* ScCu₅S [P4/mmm, tetragonal]: HSE06 hybrid DFT E_form -0.02 eV/atom
* Al₆P₅As [P3m1, trigonal], at a pressure of 1.5 GPa: PET-OMAD-S+D3(BJ) (machine-learned potential) κ_l,avg (300 K) 38.19 W/(m·K), in-plane (⊥ c) lattice thermal conductivity at 300 K 44.12 W/(m·K), c-axis phonon thermal conductivity κ_ph at T = 300 K 26.34 W/(m·K), κ_l,avg (300 K, no isotope scattering) 38.19 W/(m·K)
* ScNiCuZn [F-43m, cubic]: PET-OMat-S (machine-learned potential) longitudinal acoustic velocity (polycrystalline average) 4.683 km s⁻¹, speed of sound (shear waves, polycrystal) 2.020 km s⁻¹, Debye temperature from elastic wave velocities 280.1 K
* VAg₄ [C2/m, monoclinic]: r2SCAN meta-GGA longitudinal acoustic velocity (polycrystalline average) 4.068 km s⁻¹, speed of sound (shear waves, polycrystal) 2.028 km s⁻¹, Debye temperature from elastic wave velocities 263.4 K